Simulation summary

We ran PW6B95-D3(BJ)//ωB97X-D3(BJ) on the pre-reaction complex of the gas-phase protolysis BCl₃ + (CH₃)₃CNH₂ → BCl₂NHC(CH₃)₃ + HCl (singlet) (remark: not checked against measurements) and found that its H − H(separated reactants) at 298 K is -105.2 kJ mol⁻¹.
When an Si2N• center near the Si₃N₄/Si(001) interface (3.0 Å into the amorphous Si3N4 from interface 1, total charge 0, reaction: N-H + H′2 → N-H′ + HH′) is calculated with r2SCAN meta-GGA (remark: one path at one site in one model; the products have a lower arrangement; not checked against measurements), the reverse barrier is 1.61 eV and the reaction energy, ΔE is 0.40 eV.
We ran r2SCAN meta-GGA on Pt migration by the interstitial mechanism in TaN (P-6m2) (remark: not checked against measurements) and found that its ΔE (true interstitial − most stable form, on a host atom's site) is 1.37 eV.
When Y,V co-doped antipolar orthorhombic Pbca HfO₂ with 6.25% Y and 6.25% V on the cation sites (stress-free, one quasi-random Hf28Y2V2O64 cell) is calculated with r2SCAN meta-GGA (remark: not checked against measurements), the energy relative to the polar orthorhombic Pca2_1 phase is 2.7 meV per formula unit.
We ran rev-vdW-DF2 on an ordered monolayer of the phosphonic acid C12H11O3P (R-PO(OH)2 → RPO3H* + H*, R = biphenyl-4-yl, H* on a surface anion) on bare wurtzite ZnO(10-10) (2.39 molecules per nm², 2 per cell) (remark: protons moved, so the layer isn't quite the equation's product) and found that its average number of molecule–surface bonds is 2 per molecule and its bond length ⟨r(O_mol–Zn_surf)⟩ is 1.94 Å.
When a hydroxyl's O at an O vacancy holding two H (charge +2) in amorphous form of In₂O₃ is calculated with LAK ΔSCF on r2SCAN geometries (remark: a learned potential made the glass), the 1σ spread of the O 1s core-level binding-energy shift over 7 sites is 0.45 eV.
When the reactant complex of the gas-phase ligand exchange In(CH3)3 + Si(CH3)3(N(CH3)2) → In(N(CH3)2)(CH3)2 + Si(CH3)4 (singlet) is calculated with PW6B95-D3(BJ)//ωB97X-D3(BJ) (remark: not checked against measurements), the H − H(separated reactants) at 298 K is -64.1 kJ mol⁻¹.
We ran r2SCAN-D4//ωB97X-D3(BJ) on the insertion reaction SiBr₄ + SiHCl → SiHBrClSiBr₃ in the gas phase and found that its ΔH of reaction at 298 K is -220.9 kJ mol⁻¹.
When a substitutional Sn impurity at the Y site (Sn_Y) in cubic Y₂O₃ (on the Y site with 6 O neighbours at a mean 2.28 Å, net spin 0 μB at charge -1 and 1 μB at charge -2) is calculated with HSE06 hybrid DFT (remark: one charge is never the lowest (negative U); such values missed their lab check), the ΔE_rel at q = -1, initial geometry q = -2 is 1.42 eV, the Huang–Rhys factor for lattice relaxation after the charge-state change -2 → -1, evaluated in charge state -1 is 56, the effective mode energy in charge state -1, one-dimensional -1/-2 configuration coordinate is 22 meV and the effective mode energy in charge state -2, one-dimensional -1/-2 configuration coordinate is 17 meV.
We ran RPBE//rev-vdW-DF2 on the reaction Mo(C6H6)2* + O* → Mo(cyclo[CCHCHCHCHCH])(C6H6)* + OH* on Mo(321) precovered with 10.8 O per nm² (1.67 nm² cell) (remark: the barrier may be too high, as the path starts above the reactants' lowest state; it binds differently on the clean surface; the clean surface's cell may differ in width) and found that its difference in gas-referenced transition-state energy between the covered and clean surfaces (covered − clean) is 4.88 eV.
When an O atom (bonded to 1 In and 2 Ga; 2.68 Å from the defect) at an O vacancy (charge +2; the missing O was bonded to 1 In and 2 Ga; nearest metals Ga at 2.4 Å, Ga at 2.6 Å, In at 2.6 Å, In at 3.0 Å and Ga at 3.1 Å) in a-In-Ga-O (cation ratio In:Ga = 1:5) is calculated with HSE06 on r2SCAN geometries (remark: such values missed their lab check; a learned potential made the glass; includes a lasting rearrangement of the glass), the ¹⁷O quadrupolar coupling constant C_Q is 5.77 MHz.
When Ge on Si's site next to S on O's site in alpha-quartz SiO2 (P3221) (charge +1, spin 1/2, about C1 symmetry, nucleus: S with 1 Si at 2.18 Å and 1 Ge at 2.25 Å, part of the defect and with the most spin) is calculated with HSE06 hybrid DFT (remark: the isotropic part lacks core polarization), the isotropic hyperfine parameter a for ³³S is 23.2 MHz and the anisotropic ³³S hyperfine parameter b (A∥ = a + 2b) is 83.1 MHz.
When a single H trapped at an O vacancy in amorphous In–Al–O with an In:Al cation ratio of 2:1 (mean over sites) is calculated with HSE06 + transition-state theory with r2SCAN prefactors (remark: a learned potential made the glass; not checked against measurements), the log10 rate constant (s⁻¹) at 100 °C for transfer of H from metal to oxygen forming OH, lowest-barrier path, charge state +1 is -0.3, the log10 rate constant (s⁻¹) at 250 °C for transfer of H from metal to oxygen forming OH, lowest-barrier path, charge state +1 is 3.5 and the log10 rate constant (s⁻¹) at 400 °C for transfer of H from metal to oxygen forming OH, lowest-barrier path, charge state +1 is 5.7.
When the second intermediate in the aqueous cleavage of the Si-Si bond of SiF-Si across the dimer of a nine-atom cage cut from Si(100) and capped with H (a cluster model of silicon) by water (3 further explicit waters, in pure water, associative path; at this point: with the bond broken and a new group on the center) is calculated with B3LYP-D4/C-PCM, the Si(central)–Si(leaving) bond length is 3.971 Å, the length of the new Si-O bond is 1.665 Å and the angle θ between the newly formed bond and the bond to the leaving group (LG) is 51 deg.
When an O atom (bonded to 1 Ga and 3 Zn; 2.86 Å from the defect) at an O vacancy holding one H (charge +1; as H on metal; the missing O was bonded to 1 Ga and 2 Zn; nearest metals Zn at 2.0 Å, Ga at 2.1 Å, Zn at 2.3 Å, Ga at 2.9 Å and Ga at 3.2 Å) in a-Ga-Zn-O (cation ratio Ga:Zn = 1:1) is calculated with HSE06 on r2SCAN geometries (remark: such values missed their lab check; a learned potential made the glass), the ¹⁷O quadrupolar coupling constant C_Q is 3.75 MHz.
When the reaction Al(EtCp)Cl* → Al(EtCp)* + Cl* on Al-terminated Ni2Al3(10-11) is calculated with harmonic transition-state theory on optB88-vdW//rev-vdW-DF2 (remark: the same calculation in rev-vdW-DF2 missed its lab check on barriers), the log10 of the forward rate constant in s⁻¹ at 200 °C is 10.9, the log10 of the forward rate constant in s⁻¹ at 300 °C is 11.5, the log10 of the forward rate constant in s⁻¹ at 400 °C is 11.9 and the log10 of the reverse rate coefficient in s⁻¹ per surface site at 300 °C, for unit coverages of the reacting species is 8.9.